DFT-r2SCAN predicts that Ag3NiO3 (space group P42/mnm) has a net magnetization of 0.00 μB per atom.